Simulation summary

## amorphous SiO2 with 4.1 OH/nm², band of the Si-O stretch of OH bonded to Si (mixed with the motion of the slab's own bonds; the higher in wavenumber of 2 such; one mode per cell) at the reacting site before the step O-H* + SiH2I2 → O-SiH2I* + HI, cell area 1.5 nm²
rev-vdW-DF2 results
remark: one small patch, and a learned potential made the glass
average bond length for the stretching mode: 1.634 angstrom